Ar + Hf system (two neutral atoms in free space), lowest electronic state found, relative to the separated-atom limit
functional: scalar-relativistic LDA
remark: not checked against measurements
potential energy of interaction with the atoms 0.3 Å apart: 7521.0 eV
potential energy of interaction with the atoms 0.35 Å apart: 5015.3 eV
potential energy of interaction with the atoms 0.4 Å apart: 3462.9 eV
potential energy of interaction with the atoms 0.45 Å apart: 2430.4 eV
potential energy of interaction with the atoms 0.5 Å apart: 1735.2 eV
potential energy of interaction with the atoms 0.6 Å apart: 946.7 eV

Na + Zr system (two neutral atoms in free space), lowest electronic state found, relative to the separated-atom limit
functional: scalar-relativistic PBE0
remark: not checked against measurements
potential energy of interaction with the atoms 0.2 Å apart: 8350.0 eV
potential energy of interaction with the atoms 0.25 Å apart: 5203.4 eV
potential energy of interaction with the atoms 0.3 Å apart: 3393.0 eV
potential energy of interaction with the atoms 0.35 Å apart: 2315.3 eV
potential energy of interaction with the atoms 0.4 Å apart: 1648.4 eV
potential energy of interaction with the atoms 0.45 Å apart: 1214.1 eV

He + Be system (two neutral atoms in free space), lowest electronic state found, relative to the separated-atom limit
functional: scalar-relativistic CCSD(T)
remark: not checked against measurements
potential energy of interaction with the atoms 0.05 Å apart: 1801.8 eV
potential energy of interaction with the atoms 0.07 Å apart: 1173.6 eV
potential energy of interaction with the atoms 0.1 Å apart: 724.4 eV
potential energy of interaction with the atoms 0.125 Å apart: 527.8 eV
potential energy of interaction with the atoms 0.15 Å apart: 404.0 eV
potential energy of interaction with the atoms 0.2 Å apart: 260.7 eV

an isolated pair of neutral Nb and Ir atoms, lowest electronic state found, relative to the separate atoms
functional: scalar-relativistic MP2
remark: not checked against measurements
potential energy of interaction with the atoms 0.9 Å apart: 383.1 eV
potential energy of interaction with the atoms 1 Å apart: 227.5 eV

Ni + In system (two neutral atoms in free space), lowest electronic state found, relative to the separated-atom limit
functional: scalar-relativistic CCSD(T)
remark: not checked against measurements
potential energy of interaction with the atoms 0.8 Å apart: 383.0 eV
potential energy of interaction with the atoms 0.9 Å apart: 241.6 eV
potential energy of interaction with the atoms 1 Å apart: 154.2 eV
potential energy of interaction with the atoms 1.1 Å apart: 98.56 eV
potential energy of interaction with the atoms 1.2 Å apart: 62.33 eV
potential energy of interaction with the atoms 1.3 Å apart: 39.16 eV

Li + Cs system (two neutral atoms in free space), lowest electronic state found, relative to the separated-atom limit
functional: scalar-relativistic ωB97M-V
remark: not checked against measurements
potential energy of interaction with the atoms 2.4 Å apart: 0.578 eV
potential energy of interaction with the atoms 2.6 Å apart: 0.101 eV
potential energy of interaction with the atoms 2.8 Å apart: -0.252 eV
potential energy of interaction with the atoms 3 Å apart: -0.495 eV

Y + Ir system (two neutral atoms in free space), lowest electronic state found, relative to the separated-atom limit
functional: scalar-relativistic CCSD(T)
remark: not checked against measurements; less sure, as one determinant describes the pair poorly
potential energy of interaction with the atoms 0.8 Å apart: 634.5 eV

B + Kr system (two neutral atoms in free space), lowest electronic state found, relative to the separated-atom limit
functional: scalar-relativistic r2SCAN
remark: not checked against measurements
potential energy of interaction with the atoms 0.125 Å apart: 8572.3 eV
potential energy of interaction with the atoms 0.15 Å apart: 6185.7 eV
potential energy of interaction with the atoms 0.2 Å apart: 3552.0 eV
potential energy of interaction with the atoms 0.25 Å apart: 2268.0 eV
potential energy of interaction with the atoms 0.3 Å apart: 1561.1 eV
potential energy of interaction with the atoms 0.35 Å apart: 1104.3 eV